Simulation summary

Formula, Space group, System, Theory, Remark, Result
ScPt2Zn3, P6/mmm, -, r²SCAN, -, density of states within about 0.2 eV of the Fermi energy 0.526 states/eV per atom; direction-averaged ω_p 6.282 eV; intraband plasma frequency ω_p (E ∥ ab) 5.096 eV; Drude plasma frequency for light polarized along c 8.151 eV; orientation-averaged ρλ product 9.578 10⁻¹⁶ Ω m²; ab-plane ρ × λ 12.38 10⁻¹⁶ Ω m²
Hf2TiSb, P4/mmm, -, MS1, -, density of states within about 0.2 eV of the Fermi energy 0.710 states/eV per atom; mean carrier speed at the Fermi energy 3.413 10⁵ m/s; electron spin polarization in an energy window around E_F 7.00 %; maximum site-projected spin moment 1.011 μ_B
Au2Pd, I4/mmm, -, GGA-PBEsol, -, density of states within about 0.2 eV of the Fermi energy 0.300 states/eV per atom; mean carrier speed at the Fermi energy 9.187 10⁵ m/s; direction-averaged ω_p 6.739 eV; intraband plasma frequency ω_p (E ∥ ab) 6.418 eV; Drude plasma frequency for light polarized along c 7.338 eV; orientation-averaged ρλ product 10.74 10⁻¹⁶ Ω m²
Sn4SiGe3, Pmm2, +6.75% shear strain between [001] and [100], r²SCAN+SOC, -, density of states within about 0.2 eV of the Fermi energy 0.090 states/eV per atom
Ru2Pt3, R-3m, -, HSE, -, density of states within about 0.2 eV of the Fermi energy 0.773 states/eV per atom
RbRhF6, R-3m, -, PBEsol+SOC, -, density of states within about 0.2 eV of the Fermi energy 0.815 states/eV per atom; maximum site-projected spin moment 1.145 μ_B; magnitude of the largest atomic orbital magnetic moment 0.212 μ_B
CrPt5, P-62m, -, TM, not the ground state, density of states within about 0.2 eV of the Fermi energy 1.335 states/eV per atom; electron spin polarization in an energy window around E_F 50.44 %; maximum site-projected spin moment 2.708 μ_B
Ti2Se, P63/mmc, on the lattice of Zr2Se, r²SCAN+SOC, -, density of states within about 0.2 eV of the Fermi energy 1.032 states/eV per atom
BaCuZnAs2, I-4m2, -, WC, -, density of states within about 0.2 eV of the Fermi energy 0.403 states/eV per atom
Sn2As2Te5, Cm, -, GGA-PBEsol, doubtful, density of states within about 0.2 eV of the Fermi energy 0.206 states/eV per atom
Sn2GeSi2, R-3m, "+1.6% biaxial strain in the (0001) plane, other dimensions held", GGA-PBEsol, -, density of states within about 0.2 eV of the Fermi energy 0.128 states/eV per atom; E_strained − E_unstrained 5.520 meV atom⁻¹; average in-plane stress (tensile positive) 2.044 GPa
BaLiCuSi, R3m, -, MS-B86bl, -, density of states within about 0.2 eV of the Fermi energy 0.331 states/eV per atom; mean carrier speed at the Fermi energy 4.890 10⁵ m/s
Mn5Pt, Cmmm, -, AM05, "doubtful: the run may have ended in a false, metastable or unconverged electronic or spin state", density of states within about 0.2 eV of the Fermi energy 1.677 states/eV per atom; maximum site-projected spin moment 0.000 μ_B
Ba2CdCu, R3m, -, TPSS, -, density of states within about 0.2 eV of the Fermi energy 0.864 states/eV per atom; mean carrier speed at the Fermi energy 3.892 10⁵ m/s
BaLaCu2Ge2, P-3m1, -, r²SCAN, -, density of states within about 0.2 eV of the Fermi energy 0.465 states/eV per atom; direction-averaged ω_p 3.260 eV; intraband plasma frequency ω_p (E ∥ ab) 3.932 eV; Drude plasma frequency for light polarized along c 0.988 eV; orientation-averaged ρλ product 25.27 10⁻¹⁶ Ω m²; ab-plane ρ × λ 17.66 10⁻¹⁶ Ω m²
W3Rh, Pm-3n, -, LDA (VWN), -, density of states within about 0.2 eV of the Fermi energy 1.143 states/eV per atom